* Mn4FeGe in P-6m2: r2SCAN meta-GGA incompressibility 99 GPa